First-principles data

With r²SCAN, we obtain for ordered K₁.₅Na₀.₅Mo₀.₅W₀.₅O₄ (space group P3m1, no. 156) (+1% uniaxial strain along [11-20]) a total energy per atom referenced to zero strain of 0.217 meV per atom and a uniaxial stress (+ tensile, − compressive) of 0.407 GPa.

Calculations on WSSe (space group P3̄m1, no. 164) (-2.4% biaxial strain in the (0001) plane) with rev-vdW-DF2 yield a total energy per atom referenced to zero strain of 19.51 meV per atom and a half-trace of the in-plane stress tensor (compression negative) of -6.732 GPa.

Calculations on Mg2TiO4 (space group P-3m1) (+4.5% shear strain between [1-100] and [0001]) with r²SCAN yield a total energy per atom referenced to zero strain of 3.147 meV per atom and a shear component of the stress tensor of 2.023 GPa.

Calculations on CuBC₄N₄ (space group P4̄3m, no. 215) (-3% uniaxial strain along [001]) with optB88-vdW yield a total energy per atom referenced to zero strain of 0.434 meV per atom and a uniaxial stress (+ tensile, − compressive) of -0.291 GPa.